Calculated properties

r2SCAN+rVV10 run on Cr₃OsO₆F₂ in P2 finished: E_f = -2.20 eV/atom
r2SCAN+rVV10 run on Cs₂HgS₂ in I4/mmm finished: E_f = -1.02 eV/atom
r²SCAN run on Hf₂VMn₃ in P6₃/mmc finished: volume per atom = 15.6 Å³/atom
r2SCAN+rVV10 run on Sr2As in P21/c finished: magnetic moment = 0.00 μB per atom
r²SCAN run on TaNbC₂ in R3̄m finished: magnetic moment = 0.00 μB per atom
a study of an altermagnet's splitting in HSE06 (with r2SCAN's k-mesh correction) run on Co₃O₂F₄ in P2₁ (remark: from a coarse k-mesh) finished: HSE06-calculated average altermagnetic (AM) splitting of opposite-spin bands = 0.041 eV
r²SCAN run on BaScCo3 in C2/m finished: E_f = -0.11 eV/atom
r²SCAN run on (010) Co₄As₁₁Te surface in Cm finished: surface energy = 0.86 J/m2
r²SCAN run on (100) Cs₂HgSn surface in Cmcm finished: surface energy = 0.16 J/m2
r2SCAN, harmonic run on Ni₂VAl in Fm3̄m finished: lowest Γ-point optical phonon frequency (r2SCAN, negative if imaginary) = 124 1/cm, highest Γ-point phonon frequency without LO-TO splitting (r2SCAN) = 340 1/cm, lowest phonon frequency at cell-doubling wave vectors from r2SCAN (negative values denote imaginary modes) = 58 1/cm, largest-magnitude imaginary frequency in the r2SCAN phonon spectrum (shown as negative, 0 if none) = 0 1/cm, highest phonon frequency calculated with r2SCAN = 358 1/cm, average phonon frequency (r2SCAN) = 197 1/cm
r²SCAN run on CaPd2O2(SeO4) in P21/m finished: magnetic moment = 0.00 μB per atom
r²SCAN run on Fe2NiPt in P4/mmm, (102) surface finished: surface energy = 1.95 J/m2
r²SCAN run on Y₃ScP₄ in C2/m finished: density ρ = 4.13 g/cm3, decomposition energy ΔEd (compound minus competing phases) = 21 meV per atom, cohesive energy = 5.55 eV/atom, Fermi-level density of states = 0.08 per eV per atom
GGA-PBEsol run on Lu₄FeCo₃C₄ in P4̄m2 finished: volume per atom = 13.7 Å³/atom
r2SCAN+U run on Co₂Fe₆VO₈(PO₄)₃ in C2 finished: modulus of rigidity (G) = 64 GPa, elastic modulus = 167 GPa
r²SCAN run on Fe6SeO12 in R-3 finished: volume per atom = 9.9 Å³/atom